Computed values

Formula & Symmetry & Method & Lowest Γ-point phonon frequency excluding acoustic modes (imaginary reported as negative) [cm^-1] \\
\hline
As1 F1 Se1 & P6$_{3}$mc, hexagonal & WC & 22.90 \\
Al3 Co2 Cu1 & I4/mmm, tetragonal & EAM (force field) & 63.50 \\